{"compound": "Co4FeNi5", "space_group": "P4/mmm, tetragonal", "system": "fixed Mn5FeCo4 cell", "method": "rVV10", "DOS near EF (about ±0.2 eV) [states/eV per atom]": 1.717, "spin polarization ratio near the Fermi energy [%]": -77.66, "maximum atom-resolved spin moment [μ_B]": 2.719}
{"compound": "Pt3ReY2Si4", "space_group": "P-4m2, tetragonal", "method": "r2SCAN", "DOS near EF (about ±0.2 eV) [states/eV per atom]": 0.331, "shear modulus (VRH average) [GPa]": 71.71, "isotropic Young's modulus in the Voigt–Reuss–Hill (VRH) scheme [GPa]": 189.2, "elastic constant C11 [GPa]": 280.7, "elastic constant C12 [GPa]": 112.1, "elastic constant C13 [GPa]": 132.8}
{"compound": "AlAu5P", "space_group": "P4/mmm", "method": "OFR2", "DOS near EF (about ±0.2 eV) [states/eV per atom]": 0.346}
{"compound": "MoTiSnS6", "space_group": "P3m1, trigonal", "method": "HSEsol+SOC", "DOS near EF (about ±0.2 eV) [states/eV per atom]": 0.143}
{"compound": "CuIr6Fe", "space_group": "P4/mmm, tetragonal", "method": "rVV10", "DOS near EF (about ±0.2 eV) [states/eV per atom]": 1.403, "spin polarization ratio near the Fermi energy [%]": 17.82, "maximum atom-resolved spin moment [μ_B]": 2.495}
{"compound": "Nb6AlGa", "space_group": "Pm-3", "method": "SCAN", "DOS near EF (about ±0.2 eV) [states/eV per atom]": 1.308}
{"compound": "AsSe2", "space_group": "R-3m", "method": "r2SCAN", "DOS near EF (about ±0.2 eV) [states/eV per atom]": 0.512}
{"compound": "Mn7Pt", "space_group": "P-6m2, hexagonal", "method": "PBEsol", "DOS near EF (about ±0.2 eV) [states/eV per atom]": 1.216, "shear modulus (VRH average) [GPa]": 166.1, "isotropic Young's modulus in the Voigt–Reuss–Hill (VRH) scheme [GPa]": 422.7, "elastic constant C11 [GPa]": 529.3, "elastic constant C12 [GPa]": 217.2, "elastic constant C13 [GPa]": 176.5}
{"compound": "Sn6Si3C", "space_group": "I-4m2, tetragonal", "system": "under 2 GPa pressure", "method": "r2SCAN", "remark": "doubtful", "DOS near EF (about ±0.2 eV) [states/eV per atom]": 0.172}
{"compound": "MnFe3B4", "space_group": "Pmm2", "method": "mBEEF", "DOS near EF (about ±0.2 eV) [states/eV per atom]": 0.415, "spin polarization ratio near the Fermi energy [%]": -19.19, "maximum atom-resolved spin moment [μ_B]": 2.458}
{"compound": "Pt3NiSr2Si4", "space_group": "P-4m2, tetragonal", "method": "WC", "DOS near EF (about ±0.2 eV) [states/eV per atom]": 0.479}
{"compound": "Ni2RuW", "space_group": "I4/mmm, tetragonal", "method": "PBEsol", "DOS near EF (about ±0.2 eV) [states/eV per atom]": 1.085, "⟨vF⟩ [10⁵ m/s]": 2.475, "shear modulus (VRH average) [GPa]": 124.7, "isotropic Young's modulus in the Voigt–Reuss–Hill (VRH) scheme [GPa]": 327.4, "elastic constant C11 [GPa]": 408.2, "elastic constant C12 [GPa]": 273.3}
{"compound": "Ni2LaGeSb", "space_group": "P4/nmm, tetragonal", "method": "r2SCAN", "DOS near EF (about ±0.2 eV) [states/eV per atom]": 0.468}
{"compound": "Fe4Ni2GaPb", "space_group": "P-4m2", "method": "PBEsol", "DOS near EF (about ±0.2 eV) [states/eV per atom]": 0.730, "spin polarization ratio near the Fermi energy [%]": -32.14, "maximum atom-resolved spin moment [μ_B]": 2.651}
{"compound": "Ta2ZrC3", "space_group": "I4/mmm, tetragonal", "system": "-2.4% uniaxial strain parallel to [100]", "method": "optB88-vdW", "DOS near EF (about ±0.2 eV) [states/eV per atom]": 0.302}
{"compound": "Y3C", "space_group": "R-3m, rhombohedral", "system": "under 0.5 GPa pressure", "method": "r2SCAN", "DOS near EF (about ±0.2 eV) [states/eV per atom]": 1.090, "⟨vF⟩ [10⁵ m/s]": 1.793}